First-principles data

1. Pt (platinum) [Fm$\bar{3}$m], S_i at the 1/2⟨110⟩ 60° dislocation, slip vector 1/2⟨110⟩ on (111), line sense along ⟨110⟩, one defect per 8.3 Å of dislocation length: DFT (PBEsol) bulk value of the shortest S bond length 2.18 Å, Löwdin partial charge of S in bulk material 0.36 e